1. InSiTe3 (space group P-31m), sheet, 1 layer: HSE06+D3 average electron effective mass 0.34 m₀
2. Zr3Ti2Zn (space group P4/mmm), (110) surface, 6.4 Å film: HSE06 hybrid DFT work function 3.84 eV
3. TiPt2Al (space group P4/mmm), neutral Ti vacancy, under -1% of biaxial strain in the (001) plane, 48-atom cell: r2SCAN meta-GGA D(E) averaged from about 0.4 eV below to about 0.4 eV above EF 0.569 states/eV per atom
4. Bi2Se3O10 (space group C2/c), As substituting for O (site 4 of 5), 1 in 20: DFT-LDA calculated energy separation between the highest filled and lowest empty states 0.398 eV
5. PdNiCu₂ (112̄0) (space group No. 166), film thickness 3.9 Å: PBEsol+SOC D(E) averaged from about 0.2 eV below to about 0.2 eV above EF 0.973 states/eV per atom, maximum spin magnetic moment on a single atom 0.612 μB, maximum magnitude of the site-projected orbital moment 0.061 μB
6. Rh3Pt (space group Pm-3m), Fe substituting for Rh, 1 in 24: r2SCAN meta-GGA D(E) averaged from about 0.4 eV below to about 0.4 eV above EF 1.339 states/eV per atom, spin polarisation in the vicinity of the Fermi level 1.63 %, maximum spin magnetic moment on a single atom 3.421 μB
7. In₂Al₂PSb₃ (space group No. 115), neutral antisite Sb on the P sublattice (Sb_{P}), 32-atom supercell: r2SCAN meta-GGA mean radial displacement of the defect's first coordination shell (positive outward) 0.186 Å, maximum change in position of a host atom 0.187 Å
8. ScTeI, sheet: r2SCAN meta-GGA electron affinity (EA) 4.35 eV
9. Au₃Cu₇ (100) (space group No. 12), film thickness 13.3 Å: GGA-PBEsol (remark: doubtful) D(E) averaged from about 0.2 eV below to about 0.2 eV above EF 0.260 states/eV per atom
10. Ni9PbGe2 (space group P-3m1): r2SCAN meta-GGA V/N 11.8 Å^3/atom
11. SrCa₂Te₃ (001) (space group No. 71), film thickness 13.6 Å: HSE06 hybrid DFT electron affinity (EA) 2.75 eV
12. CrMn3Te8 (space group R-3m), sheet, 2 layers: DFT-LDA work function 5.05 eV
13. MgCu₂SiSSe₃ (010) (space group No. 8), film thickness 11.9 Å: GGA-PBEsol VBM depth below vacuum 5.55 eV
14. CuBiO₂ (010) (space group No. 12), film thickness 9.0 Å: vdW-DF2 (remark: doubtful: it includes the strain energy of another functional's geometry) γ_surf 0.42 J m⁻²
15. Zr₂GaC (112̄0) (space group No. 194), film thickness 8.2 Å: GGA-PBEsol γ_surf 2.16 J m⁻²
16. ordered Mg₀.₅Hg₀.₅I (112̄0) (space group No. 166), film thickness 10.2 Å: optPBE-vdW electron affinity (EA) 3.34 eV